DFT results

Within harmonic transition-state theory on rev-vdW-DF2, CHCHCHCHC* + O* → CCHCHCHC* + OH* on Ru(0001) (remark: this method missed its lab check on barriers) is found to have a base-10 logarithm of the per-site forward rate constant in s⁻¹ at 200 °C and unit coverages of -0.6, a base-10 logarithm of the per-site forward rate constant in s⁻¹ at 300 °C and unit coverages of 1.9, a base-10 logarithm of the per-site forward rate constant in s⁻¹ at 400 °C and unit coverages of 3.6 and a log₁₀(k_−1/s⁻¹), reverse step, per site with θ = 1 for each reacting adsorbate, T = 300 °C of 4.2. breakdown of Mo(C6H6)(CO) already adsorbed on molybdenum (110) into Mo(C6H6)* and CO* was studied in harmonic transition-state theory on r2SCAN+rVV10//rev-vdW-DF2 (remark: the same calculation in rev-vdW-DF2 missed its lab check on barriers; close to its periodic image, so may depend on the cell's size; an earlier saddle may be higher), where its log10 of the forward rate constant in s⁻¹ at 200 °C equals 5.8, its log10 of the forward rate constant in s⁻¹ at 300 °C equals 7.1 and its log10 of the forward rate constant in s⁻¹ at 400 °C equals 8.1.